DFT results

regular O site near the interface between amorphous In3GaZn2O8 and amorphous HfO2 on top of it, 2.0 Å into the amorphous HfO2 from interface 1, total charge +1, reaction: O-H → H on another O, sought towards the channel's middle; DFT-r2SCAN (remark: one path at one site in one model; not checked against measurements); forward reaction barrier: 1.14 eV